Calculated properties

Formula	Method	Remark	Reaction energy relative to isolated adsorbed species, without coadsorbate interactions [eV]
SiCl* + H* → HCl* + Si* on W(110)	r2SCAN+rVV10//rev-vdW-DF2	not checked against measurements	1.86